DFT results

PET-OMAD-S (machine-learned potential) run on Ge2SSe in R-3m, under 4 GPa pressure finished: wavenumber of the lowest-lying optical phonon at the Brillouin zone centre (negative if imaginary) = -37.47 1/cm
MACE-MPA-0 (machine-learned potential) run on Nb4VSi in P4/mcc finished: wavenumber of the lowest-lying optical phonon at the Brillouin zone centre (negative if imaginary) = 20.85 1/cm
GGA-PBE run on Cd2ZnSeTe2 in P3m1 finished: wavenumber of the lowest-lying optical phonon at the Brillouin zone centre (negative if imaginary) = 28.04 1/cm
GGA-PBEsol run on ruthenium nickel chloride RuNiCl6, two-dimensional (2D) nanosheet, +1% in-plane biaxial strain finished: wavenumber of the lowest-lying optical phonon at the Brillouin zone centre (negative if imaginary) = 115.0 1/cm
SevenNet-0 (machine-learned potential) run on Ni6Pt2GeSi7 in Pm finished: wavenumber of the lowest-lying optical phonon at the Brillouin zone centre (negative if imaginary) = 46.82 1/cm
PET-OMat-S (machine-learned potential) run on cubic perovskite cesium strontium fluoride finished: wavenumber of the lowest-lying optical phonon at the Brillouin zone centre (negative if imaginary) = 38.86 1/cm
GGA-PBE run on scandium indium gallium oxide ScInGa2O6 in R3 finished: wavenumber of the lowest-lying optical phonon at the Brillouin zone centre (negative if imaginary) = 141.1 1/cm, relative permittivity εr (electronic contribution, averaged over directions) = 4.705, direction-averaged n(0) = 2.169, refractive index difference ne − no = -0.046
r²SCAN run on zinc tungsten oxide Zn6WO8 in Fm-3m (remark: doubtful) finished: wavenumber of the lowest-lying optical phonon at the Brillouin zone centre (negative if imaginary) = 52.29 1/cm
PET-OMat-S (machine-learned potential) run on CdHF in F-43m finished: wavenumber of the lowest-lying optical phonon at the Brillouin zone centre (negative if imaginary) = 206.3 1/cm
PET-OMat-S (machine-learned potential) run on Nb-Al compound NbAl5 in R-3c finished: wavenumber of the lowest-lying optical phonon at the Brillouin zone centre (negative if imaginary) = 144.1 1/cm
GGA-PBE run on Mg4STe3 in P-4m2, -0.75% biaxial strain in the (001) plane finished: wavenumber of the lowest-lying optical phonon at the Brillouin zone centre (negative if imaginary) = 44.95 1/cm
GGA-PBEsol run on magnesium cadmium sulfide MgCdS2 in P3m1, -1% [11-20] uniaxial strain finished: wavenumber of the lowest-lying optical phonon at the Brillouin zone centre (negative if imaginary) = 58.27 1/cm, relative permittivity εr (electronic contribution, averaged over directions) = 5.027, direction-averaged n(0) = 2.242
MACE-MPA-0 (machine-learned potential) run on cubic antiperovskite AlLa3N finished: wavenumber of the lowest-lying optical phonon at the Brillouin zone centre (negative if imaginary) = 44.31 1/cm
GFN1-xTB (tight binding) run on B3N2P in P-6m2 (remark: doubtful: it relaxed to a cell whose proportions differ from the given one's by over 8%) finished: wavenumber of the lowest-lying optical phonon at the Brillouin zone centre (negative if imaginary) = -626.7 1/cm
optB88-vdW run on manganese selenide (MnSe) in P63/mmc (remark: not the ground state; doubtful) finished: wavenumber of the lowest-lying optical phonon at the Brillouin zone centre (negative if imaginary) = 119.0 1/cm
r²SCAN run on AuAg2Cd in Fm-3m finished: wavenumber of the lowest-lying optical phonon at the Brillouin zone centre (negative if imaginary) = 93.54 1/cm
GGA-PBEsol run on spinel hafnium(IV) nitride finished: wavenumber of the lowest-lying optical phonon at the Brillouin zone centre (negative if imaginary) = 63.30 1/cm, refractive index difference ne − no = 0.000
LDA run on MgZn4S5 in I-4m2 (remark: doubtful) finished: wavenumber of the lowest-lying optical phonon at the Brillouin zone centre (negative if imaginary) = 62.71 1/cm
MACE-MPA-0 (machine-learned potential) run on SiO2 in P6322, at 6 GPa finished: wavenumber of the lowest-lying optical phonon at the Brillouin zone centre (negative if imaginary) = -71.36 1/cm
GGA-PBEsol run on willemite-II silicon nitride, uniaxial ε_[111] = +2%, ε⊥ = 0 finished: wavenumber of the lowest-lying optical phonon at the Brillouin zone centre (negative if imaginary) = 272.1 1/cm
GGA-PBEsol run on orthorhombic barium titanate, +1% (001) biaxial strain finished: wavenumber of the lowest-lying optical phonon at the Brillouin zone centre (negative if imaginary) = -153.0 1/cm, relative permittivity εr (electronic contribution, averaged over directions) = 6.096, direction-averaged n(0) = 2.469; vs experimental value: unstrained BaTiO3 (P4mm): electronic permittivity = 5.8 (from n squared); unstrained BaTiO3 (orthorhombic, Amm2): refractive index = 2.395 (at 589 nm, least principal value)
PET-MAD-S 1.6+D3(BJ) (machine-learned potential) run on trigonal Te in P3121, -1.5% biaxial strain in the (11-20) plane finished: wavenumber of the lowest-lying optical phonon at the Brillouin zone centre (negative if imaginary) = 86.96 1/cm
GGA-PBEsol run on zincblende aluminum phosphide in F-43m, -3% (110) biaxial strain finished: wavenumber of the lowest-lying optical phonon at the Brillouin zone centre (negative if imaginary) = 450.9 1/cm
LDA run on cubic tungsten trioxide, uniaxial ε_[001] = +1.6%, ε⊥ = 0 (remark: doubtful) finished: wavenumber of the lowest-lying optical phonon at the Brillouin zone centre (negative if imaginary) = -319.0 1/cm
GGA-PBEsol run on hexagonal lithium iodide finished: wavenumber of the lowest-lying optical phonon at the Brillouin zone centre (negative if imaginary) = 27.87 1/cm
GGA-PBE run on Hg2TeS in P-4m2 finished: wavenumber of the lowest-lying optical phonon at the Brillouin zone centre (negative if imaginary) = 17.59 1/cm
PET-OMat-S (machine-learned potential) run on Cu2ClI in R-3m finished: wavenumber of the lowest-lying optical phonon at the Brillouin zone centre (negative if imaginary) = -91.68 1/cm
GGA-PBE run on CdSn2SeTe2 in P3m1 finished: wavenumber of the lowest-lying optical phonon at the Brillouin zone centre (negative if imaginary) = 32.48 1/cm
GGA-PBEsol run on Ba2NI in R-3m finished: wavenumber of the lowest-lying optical phonon at the Brillouin zone centre (negative if imaginary) = 51.07 1/cm
PET-OMAD-S (machine-learned potential) run on CdSnTeSe in C2 finished: wavenumber of the lowest-lying optical phonon at the Brillouin zone centre (negative if imaginary) = 31.69 1/cm
GGA-PBEsol run on lithium indium fluoride LiInF2 in P4/mmm finished: wavenumber of the lowest-lying optical phonon at the Brillouin zone centre (negative if imaginary) = -241.4 1/cm
GGA-PBEsol run on NaZnP in P63mc finished: wavenumber of the lowest-lying optical phonon at the Brillouin zone centre (negative if imaginary) = 24.70 1/cm